First-principles data

* amorphous InGaZnO4, O atom (bonded to 1 Ga and 3 Zn; 1.97 Å from the defect) at interstitial H (charge +1; as a hydroxyl; nearest metals Zn at 2.3 Å, In at 2.5 Å, In at 2.6 Å, Ga at 2.8 Å and Zn at 3.0 Å): HSE06 on r2SCAN geometries (remark: such values missed their lab check; a learned potential made the glass; the sign means little, as η is near 1) quadrupole coupling C_Q of ¹⁷O -3.79 MHz